First-principles data

Crystal; Space group; Theory; Refractive index at 589 nm (along b); Refractive index at 589 nm (at 42° from a); Refractive index at 589 nm (at 42° from c)
SrSn2GeBr8; P2/m; r2SCAN+rVV10 shifted to the HSE06 gap; 2.36; 2.46; 2.46